revTPSS gives V_As⁰ (site 2 of 5) in Al₆As₅Sb [P3m1] (48-atom simulation cell, with respect to the elemental phases) (remark: doubtful: it includes the strain energy of another functional's geometry) a formation energy of 3.82 eV. HSE06 gives a neutral Al vacancy (6-fold site) in Mg2InAl3O8 [C2/m] (28-atom cell, from the pure elements) (remark: doubtful: it includes the strain energy of another functional's geometry) a formation energy of 12.95 eV. PBEsol gives a neutral H interstitial in Y3Ir2In4 [P-6] (27-atom cell, from the pure elements) a formation energy of -0.51 eV. LDA predicts that v_Ge⁰ (next to 3 Ge, 2 Si, 2 Ti and 3 V) in Ti₃VGe₄Si₄ [C2] (36-atom simulation cell, with respect to the elemental phases) (remark: doubtful: it includes the strain energy of another functional's geometry) has a formation energy of 2.03 eV. PBEsol predicts that V_Zn⁰ in LaZnF₅ [C2/c] (28-atom simulation cell, with respect to the elemental phases) has a formation energy of 8.32 eV. BEEF-vdW predicts that a neutral Cu vacancy (site 2 of 2) in AgCu4F8 [C2/m] (26-atom cell, from the pure elements) (remark: doubtful: it includes the strain energy of another functional's geometry) has a formation energy of 0.95 eV. PBEsol gives V_Ti⁰ in Ti₂FeCoSb₂ [I4̄2d] (24-atom simulation cell, with respect to the elemental phases) (remark: doubtful) a formation energy of 3.06 eV. optB88-vdW gives Cd_Sn⁰ in CdSnZnO₃ [P2₁/m] (24-atom simulation cell, with respect to the elemental phases) (remark: doubtful: it includes the strain energy of another functional's geometry) a formation energy of 1.48 eV.